crystal & symmetry & system & functional & remark & result \\
\hline
gas-phase dissociation MoCl5(OSiMe3)⁺ → MoCl4(OSiMe3)⁺ + Cl & - & - & ωB97M-V//ωB97X-D3(BJ) & not checked against measurements; the ion is at best metastable & dissociation energy at 0 K 0.49 eV \\
m-ZrO$_2$ (-111) slab in vacuum (P21/c, 6 cation layers) & - & with 2 H2O taken up on each face, doped with 1 Ge for Zr per 44 Å² cell, dopants in the outermost cation layer & r²SCAN on r²SCAN+rVV10 geometries & the same calculation in r2SCAN+rVV10 missed its lab check & segregation energy from the film's middle (negative if favorable) -0.651 eV per Ge \\
nickel disilicide (NiSi$_2$) & No. 225 & He at an interstitial site, under 1 bar of He, if no compound forms & PBEsol on rescaled r²SCAN geometries & not checked against measurements & log10 of the solubility in He atoms per host atom (100 °C) -28.1; log10 of the solubility in He atoms per host atom (400 °C) -18.7; log10 of the solubility in He atoms per host atom (800 °C) -14.3 \\
amorphous In-Zn oxide (In:Zn = 5:1) & - & H atom (neighbours In at 1.86 Å (which has 4 O), In at 2.06 Å (5 O), In at 2.33 Å (5 O); nearest O at 2.53 and 2.63 Å) at an O vacancy holding one H (charge +1; as H on metal; the missing O was bonded to 3 In; nearest metals In at 2.0 Å, In at 2.0 Å, In at 2.2 Å, Zn at 3.3 Å and In at 3.6 Å) & LAK on r²SCAN geometries & such values missed their lab check, which had only other elements; a learned potential made the glass & quadrupole coupling C_Q of ²H 0.057 MHz; field-gradient asymmetry η 0.28 \\
4H-silicon carbide & - & Al-on-Si substitution next to a Cl-on-C substitution, 4H polytype, charge +1, spin 1/2, on the hexagonal site of C and the hexagonal site of Si, about Cs symmetry, nucleus: C with 4 Si at 1.83 to 1.91 Å, 1.83 Å from the atom with the most spin & r²SCAN on HSE06 geometries & in a test radical the isotropic part was over 25% off the all-electron value & isotropic ¹³C hyperfine coupling a 30.8 MHz; axial ¹³C hyperfine coupling b (A∥ = a + 2b) 1.51 MHz \\
an As vacancy near the interface of Al2O3 on cation-terminated In0.5Ga0.5As(001) & - & 4.9 Å into the In0.5Ga0.5As from interface 1, the upper cation-terminated (001) face of In0.5Ga0.5As against Al2O3, at a site bonded to 2 Ga + 2 In, Fermi level at the VBM of In0.5Ga0.5As, against grey As & HSE06 & one site in one model; includes a wider rearrangement of the stack; not converged with the cell's size; not checked against measurements & formation energy (charge 0) 2.98 eV \\
product complex of the gas-phase abstraction Co(acac)2 + O → Co(CH3C(O)CHC(CH2)O)(acac) + OH & - & sextet; acac: acetylacetonate & ωB97X-D3(BJ) & - & entropy at 298 K and 1 bar relative to the separated reactants -115.7 J/(mol K); Co-O distance (additional bond between the two reactants) 1.78 Å; Co-O Mayer bond order (additional bond between the two reactants) 1.09; total Hirshfeld charge on the first reactant's atoms 0.36 e; net spin population on the first reactant's atoms 4.65 \\
(Ca, Hf) co-substituted perovskite BaTiO$_3$ (6 Ca on Ba sites and 6 Hf on Ti sites per 8 formula units) & - & one quasi-random cell, stress-free, space group Cc & PBEsol & not checked against measurements & highest zone-center optical phonon (40-atom cell, no LO-TO splitting) 809 cm-1 \\
molybdenum (Mo) & No. 229 & free-standing (111) slab, 1.18 nm thick,, 13 atomic layers, with 5.8 H atoms/nm² adsorbed in an ordered layer on the top face, 300 K, current along [1-21] & r2SCAN & not checked against measurements & ballistic conductance per width 7.26 G₀/nm; ballistic conductance per cross-sectional area 0.476 ×10¹⁵ S/m²; ratio to the bulk's ballistic conductance per area 0.399; ratio to the bulk's conductivity (at the same constant relaxation time) 0.134; ratio to the clean film's ballistic conductance (along the same crystal direction) 1.01 \\
amorphous In-Ga-Zn-O (In:Ga:Zn = 2:3:1) & - & In atom (bonded to 5 O; 3.11 Å from the defect) at interstitial H (charge +1; as a hydroxyl; nearest metals Ga at 2.4 Å, Ga at 2.5 Å, In at 2.7 Å, Ga at 2.9 Å and Ga at 3.0 Å) & LAK on r²SCAN geometries & such values missed their lab check, which had only other elements; a learned potential made the glass & quadrupole coupling C_Q of ¹¹⁵In 199 MHz \\
the Σ67 (337)[1-10] symmetric tilt grain boundary in rock-salt HfN & - & - & r²SCAN + Landauer transport & this method missed its lab check on pure metals' clean boundaries; may not be converged & specific resistance 2.25 fΩ m²; mean electron reflection probability 72.0 %; Landauer conductance per area 0.3205 ×10¹⁵ S/m² \\
amorphous Ga-Zn oxide (Ga:Zn = 1:2) & - & H atom (neighbours Ga at 1.68 Å (which has 3 O), Zn at 1.75 Å (3 O); nearest O at 2.79 and 2.98 Å) at an O vacancy holding one H (charge +1; as H on metal; the missing O was bonded to 1 Ga and 2 Zn; nearest metals Ga at 1.8 Å, Zn at 1.9 Å, Zn at 2.6 Å, Zn at 3.4 Å and Ga at 3.4 Å) & r2SCAN & such values missed their lab check, which had only other elements; a learned potential made the glass & quadrupole coupling C_Q of ²H 0.070 MHz; field-gradient asymmetry η 0.27 \\
alpha-aluminium oxide & No. 167 & Hf-on-Al substitution next to a Mg-on-Al substitution, charge +1, spin 1/2, about C1 symmetry, nucleus: Al with 6 O at 1.85 to 1.95 Å, 3.28 Å from the atom with the most spin & DD-PBE0 on HSE06 geometries & the isotropic part lacks core polarization & isotropic ²⁷Al hyperfine coupling a -8.83 MHz; axial ²⁷Al hyperfine coupling b (A∥ = a + 2b) 0.59 MHz \\
C & Fd-3m & Al on C's site next to Be on C's site, in its lowest form at each charge & DD-r²SCAN & - & lowest principal value of the elastic dipole (positive if it expands the crystal) (charge 0) 8.9 eV; middle principal value of the elastic dipole (positive if it expands the crystal) (charge 0) 32.9 eV; highest principal value of the elastic dipole (positive if it expands the crystal) (charge 0) 41.8 eV \\
bare rutile GeO2(110) & - & ordered monolayer of the sulfonic acid C8H18O3S (R-SO3H → RSO3* + H*, R = octyl, H* on a surface anion) & rev-vdW-DF2 & not checked against measurements; sensitive to the slab's thickness; a small difference, which magnifies errors & reaction energy per added molecule (on going from 2.80 to 3.74 per nm², negative if favourable) -1.5 eV \\
α-cristobalite SiO$_2$(101) with single silanols (one OH per surface Si) at 4.9 per nm² & - & reaction O-VO(OiPr)2* + O → O-VO(OiPr)(OCMe2)* + OH (hydrogen abstraction by a radical; following O-H* + VO(OiPr)3 → O-VO(OiPr)2* + iPrOH; the grafted V is bonded to one O of the surface), 1.63 nm² cell & r²SCAN+rVV10 & - & zero-point correction to the reaction energy (from the separated reactants to the separated products) -0.11 eV \\
fluorinated wurtzite ZnO(10-10) with 11.9 F per nm² & - & Hf atom (bonded to 4 Cl, and to O and F of the surface) of intact adsorbed HfCl4, coverage 0.75 per nm² & r²SCAN+rVV10 & the surface is metastable, as it has a lower form; at best metastable, as a reacted form is lower; a bond of the surface opens & shortest bond length Hf-Cl 2.33 Å; longest bond length Hf-Cl 2.67 Å; bond length Hf-O (to the surface) 2.08 Å; bond length Hf-F (to the surface) 2.09 Å; height above the adsorbate-free surface's top heavy atom 0.4 Å \\
SiH2I adsorbed on Si-terminated Mo3Si(110) precovered with 8.9 Cl per nm² & - & 1.35 nm² cell & r²SCAN+rVV10//rev-vdW-DF2 & the same calculation in rev-vdW-DF2 missed its lab check on clean surfaces; the layer rearranges into a higher form than its reference, and a lower one may exist & formation energy (against SiH4(g), HI(g) and H2(g)) -0.25 eV \\
adsorbate-free β-Si$_3$N$_4$(0001) & - & surface N atom (bonded to 2 Si, and to Si of the adsorbate; 0.1 Å below the adsorbate-free surface's top heavy atom) beside reacted SiMe2(NMe2)2 (split into C6H17N2Si (on N and Si) and H (on N)), coverage 0.67 per nm² & r²SCAN+rVV10 & the surface is metastable, as it has a lower form; other products may be lower & shortest bond length N-Si 1.73 Å; longest bond length N-Si 1.83 Å; bond length N-Si (to the adsorbate) 1.89 Å \\
a bilayer of GaSe-type Ga2SeTe (Te-Ga-Ga-Se from the bottom) on GaSe-type Ga2SeTe (Se-Ga-Ga-Te from the bottom) midway between AbbA BaaB and AbbA CbbC stacking & - & sites lettered from the bottom, anions in capitals & rev-vdW-DF2 & not checked against measurements; sensitive to the choice of valence shells & energy relative to AbbA BaaB stacking 20.76 meV per unit cell; interlayer spacing between the facing atomic planes 3.604 Å \\
C-type yttrium(III) oxide & - & Ge-on-Y substitution, charge 0, spin 1/2, on the Y site with 6 O at a mean 2.28 Å, about C3 symmetry, nucleus: Y with 6 O at 2.24 to 2.35 Å, 3.79 Å from the atom with the most spin, mean of 3 alike & HSE06 & this charge is never the stable one; the isotropic part lacks core polarization & isotropic ⁸⁹Y hyperfine coupling a -5.43 MHz; axial ⁸⁹Y hyperfine coupling b (A∥ = a + 2b) -0.61 MHz \\
monoclinic gallia & - & Ca-on-Ga substitution next to a F-on-O substitution, in its lowest form at each charge & DD-r²SCAN & not checked against measurements & relaxation volume (charge +1, Fermi level at the valence band top) 13.6 Å³; relaxation volume (charge +1, Fermi level at the conduction band bottom) 20.8 Å³ \\
F_O defect in a-In-Zn-O (In/Zn = 1/2) & - & at an O site originally bonded to Zn at 1.96 Å, Zn at 2.03 Å, In at 2.06 Å, In at 2.46 Å & HSE06 (relaxed in HSE06) & a learned potential made the glass; not checked against measurements; one site in one model & Fermi level, counted upwards from the conduction band minimum, at which the ion takes two electrons and parts into a neutral O vacancy and a distant ion (charge +1) 0.65 eV \\
hydroxylated m-ZrO$_2$(001) (7.5 bridging OH nm⁻²) & - & reaction O-H* + InMe3 → O-InMe2* + CH4 (first ligand exchange), 1.07 nm² cell & HSE06-D3(BJ)//r²SCAN+rVV10 & - & lowest unoccupied level of the slab (after the step, with any gaseous product gone, relative to vacuum) -2.12 eV \\
Si(111) with singly terminated top-layer atoms (0.9 per nm² carrying F instead of Cl, any others keeping Cl) & - & recoil ejection of SiF from the surface, kick along the outward normal to the group SiF as a whole, which has 3 Si-Si bonds to the surface and whose Si lies 2.07 Å below the highest atom, 1.15 nm² cell at 0 K & PBEsol on r²SCAN geometries & the same calculation in r2SCAN missed its lab check on differences between elements' cohesive energies & frozen-atom removal energy (to take neutral SiF far away with every atom frozen) 5.97 eV \\
solid Co(C6H12N3OS)3 (C6H12N3OS has SMILES CN(C)C(=O)N=C([S-])N(C)C) & - & molecular crystal, space group P21/c, 4 formula units per primitive cell & PBE0-D4//rev-vdW-DF2 & the same calculation in rev-vdW-DF2 missed its lab check on differences between like compounds & static sublimation energy (no vibrations) 185.3 kJ/mol; sublimation enthalpy at 298 K (estimated as the static energy minus 2RT) 180.3 kJ/mol; D4 dispersion part of the static sublimation energy 191.1 kJ/mol \\
gaseous SiMe2(NEtMe) & - & name: (ethylmethylamido)dimethylsilicon & G0W0@ωB97X-D3(BJ)//ωB97X-D3(BJ) & not checked against measurements & binding energy of occupied level 7 (counted from the highest, with levels of like energy grouped) 12.5 eV; binding energy of occupied level 8 (counted from the highest, with levels of like energy grouped) 13.2 eV; binding energy of occupied level 9 (counted from the highest, with levels of like energy grouped) 13.5 eV; binding energy of occupied level 10 (counted from the highest, with levels of like energy grouped) 13.8 eV; binding energy of occupied level 11 (counted from the highest, with levels of like energy grouped) 14.1 eV; binding energy of occupied level 12 (counted from the highest, with levels of like energy grouped) 14.3 eV \\
the aqueous cleavage of the Si-Si bond of SiF2-Si on an edge of a ten-atom cage cut from silicon and capped with H, as on a (100) face (a cluster model of silicon) by OH⁻ with N(CH3)4⁺ & - & 3 further explicit waters, etchant at 1 mol/L, its parts already together, associative path & LC-ωPBE-D3(BJ)/SMD//B3LYP-D4 & this method missed its lab check; no saddle was found, so a constrained structure stands in for it & Gibbs energy of the first transition state relative to the separated reactants (Si-O forms and H transfer, 25 °C) 37.3 kJ/mol \\
pre-reaction complex of the gas-phase ligand exchange Nb(CH$_3$O)$_5$ + Zn(C$_2$H$_5$)$_2$ → Nb(C$_2$H$_5$)(CH$_3$O)$_4$ + Zn(C$_2$H$_5$)(CH$_3$O) & - & singlet & ωB97X-D3(BJ) & - & Zn-O distance (bond that the reaction forms) 2.23 Å; Zn-O Mayer bond order (bond that the reaction forms) 0.16 \\
lone V ad-atom on Al(100) & - & - & transition-state theory on RPBE with r²SCAN+rVV10's prefactor & the same calculation in r2SCAN+rVV10 missed its lab check on barriers & rate per path of hopping in the easiest direction (25 °C) 0.15 s⁻¹; rate per path of hopping in the easiest direction (100 °C) 77 s⁻¹; rate per path of hopping in the easiest direction (250 °C) 94000 s⁻¹; rate per path of hopping in the easiest direction (400 °C) 4.8e+06 s⁻¹ \\
CH$_3$CH$_2$OH* → CH$_3$CH$_2$O* + H* on Ir(111) with 1.9 hfac ligands per nm² preadsorbed & - & 1.61 nm² cell, hfac: hexafluoroacetylacetonate & harmonic transition-state theory on RPBE//rev-vdW-DF2 & any barrier to entering the layer is left out & log10 of the reaction probability per collision from the gas (300 °C, if the layer doesn't block it) -12.7 \\
Si$_2$Cl$_6$ on an a-HfO$_2$ slab with a surface density of 6.7 F per nm² & - & coverage 0.84 per nm², intact & rev-vdW-DF2//r²SCAN+rVV10 & not checked against measurements; one small patch, and a learned potential made the glass; the surface is metastable, as it has a lower form; at best metastable, as a reacted form is lower in r2SCAN+rVV10 & adsorption energy (negative if bound) -0.79 eV \\